ordered In0.5Al0.5N [No. 33] | DFT (r2SCAN) | electrons per atom (filled shells, N 2p): 4.4 | band centre from the valence band top (filled shells, N 2p): -2.10 eV